Q: What does r2SCAN shifted to the HSE06 gap give for Rb2O2 (Immm)?
A: The static refractive index n(0) is 1.61, the high-frequency dielectric constant is 2.58, the 589 nm refractive index is 1.63, the optical birefringence (λ → ∞) is 0.118, the birefringence (λ = 589 nm) is 0.128 and the Abbe number V_d is 32.

Q: What does r2SCAN+rVV10 shifted to the HSE06 gap give for NbTl2Br2Cl4 (C2/m)?
A: The static refractive index n(0) is 2.13, the high-frequency dielectric constant is 4.52, the 589 nm refractive index is 2.22, the optical birefringence (λ → ∞) is 0.050, the birefringence (λ = 589 nm) is 0.057 and the optical absorption edge at 1 μm⁻¹ (direct transitions only) is 1.71 eV.

Q: What does r2SCAN+U shifted to the HSE06 gap give for SnMnBi2O6 (R3)?
A: The static refractive index n(0) is 2.26, the high-frequency dielectric constant is 5.11, the 589 nm refractive index is 2.35, the optical birefringence (λ → ∞) is 0.048, the birefringence (λ = 589 nm) is 0.063 and the Abbe number V_d is 19.

Q: What does r2SCAN shifted to the HSE06 gap give for Ta2AcTlO7 (P4/mmm)?
A: The static refractive index n(0) is 2.05, the high-frequency dielectric constant is 4.22, the 589 nm refractive index is 2.10, the optical birefringence (λ → ∞) is 0.057, the birefringence (λ = 589 nm) is 0.058 and the Abbe number V_d is 34.